formula  space group  case  functional  work function [eV]
YbFe2Ge2  I4/mmm  (100) surface, 5.8 Å thick layer  DFT-PBEsol  3.93
Sn5BiSe6  C2/m  (010) surface, 18.6 Å thick layer  DFT-PBEsol  3.96
CaLa2Ni4Ga2  C2/m  (001) surface, 8.0 Å film  DFT-PBEsol  2.62
FePd6Zn5  C2/m  (100) surface, 19.6 Å thick layer  DFT-HSE06  4.58
NiCu3  Pmmn  (001) surface, 4.3 Å thick layer  r²SCAN+rVV10  4.88
Ir5Pt  P4/mmm  (110) surface, 7.7 Å thick layer  DFT-HSE06  5.74
TaNb2Si2  P4/mbm  (100) surface, 13.4 Å thick layer  optB88-vdW  4.58
MnNiF6  R-3  (11-20) surface, 7.4 Å thick layer  r²SCAN+rVV10  8.29